Computed values

| Crystal | Space group | Method | Result |
|---|---|---|---|
| ZrAuGaAl | Pmmm | DFT (r2SCAN) | intensity reflection coefficient at 450 nm 50 %; intensity reflection coefficient at 550 nm 49 %; intensity reflection coefficient at 633 nm 51 %; intensity reflection coefficient at 650 nm 51 % |
| Fr2CaSnCl6 | Fm-3m | r2SCAN+rVV10 shifted to the HSE06 gap | threshold energy for direct absorption of 10 per micrometer 4.69 eV; α_dir(589 nm) 0.00 per μm; ideal solar cell efficiency for a 0.5 μm thick absorber with direct absorption only 0.0 % |
| Ca2ScOsO6 | P2_1/c | DFT (r2SCAN) | m_e* along b 0.56 m0; electron mass parallel to the a-axis 0.81 m0 |
| NaLiTl2F8 | P2/m | DFT (r2SCAN) | electric field gradient V_zz at Na 0.25 ×10²¹ V/m²; quadrupole asymmetry parameter for sodium 0.43; Na quadrupolar coupling magnitude 0.629 MHz; highest Na NQR frequency 0.324 MHz; electric field gradient V_zz at Li -0.20 ×10²¹ V/m²; quadrupole asymmetry parameter for lithium 0.29 |